crystal, system, method, remark, shortest distance from the molecule's Ru to the surface's Pt [Å], shortest distance from the molecule's C to the surface's Pt [Å], elongation of the molecule's most stretched Ru-C bond on adsorption [%], net Bader charge of the adsorbed molecule [e]
bare Pt(111) surface, "(1-ethyl-1,4-cyclohexadiene)(ethylbenzene)ruthenium adsorbed, 1.07 nm² cell", r2SCAN+rVV10, crowded by its periodic images; its electronic state is in doubt; the adsorbed molecule has a nearly broken bond, 2.60, 2.11, 84, 0.45